Calculated properties

Si migration by the vacancy mechanism in ZrB2 (space group P6/mmm) (on Zr's site, paired with a vacancy of Zr) was studied in RPBE on r2SCAN geometries (remark: not checked against measurements; may not be converged with the cell's size), where its impurity–vacancy binding energy (positive if attractive) equals 0.98 eV. Within optB86b-vdW on r2SCAN geometries, vacancy-mediated Pd diffusion in Ni2Al3 (space group P-3m1) (substitutional on the Al site, paired with V_Al) (remark: not checked against measurements; the host rearranges differently round the pair and the lone vacancy; in the lowest pair an atom of Ni has filled the Al vacancy and left its own site empty) is found to have an impurity–vacancy binding energy (positive if attractive) of 0.44 eV. Within RPBE on r2SCAN geometries, vacancy-mediated Ca diffusion in NbB2 (space group P6/mmm) (substitutional on the Nb site, paired with V_Nb) (remark: not checked against measurements) is found to have an impurity–vacancy binding energy (positive if attractive) of 0.02 eV. Vacancy-mediated Os diffusion in RhAl (space group Pm-3m) (from substitutional Os on the Al sublattice plus an Al vacancy, the most stable pair having Os on an Rh site) was studied in RPBE on r2SCAN geometries (remark: not checked against measurements; the host rearranges differently round the pair and the lone vacancy), where its impurity–vacancy binding energy (positive if attractive) equals 0.58 eV. Within RPBE on r2SCAN geometries, vacancy-mediated Co diffusion in ScAl (space group Pm-3m) (substitutional on the Sc site, paired with V_Sc) (remark: not checked against measurements; the whole cell distorts, so it may depend on the cell's size; may not be converged with the cell's size) is found to have an impurity–vacancy binding energy (positive if attractive) of 0.12 eV. Vacancy-mediated Nb diffusion in Ti2CN (space group I4_1/amd) (ordered compound, not a random alloy, X_Ti–V_Ti pair (X = migrating atom)) was studied in RPBE on r2SCAN geometries (remark: not checked against measurements), where its impurity–vacancy binding energy (positive if attractive) equals 0.20 eV.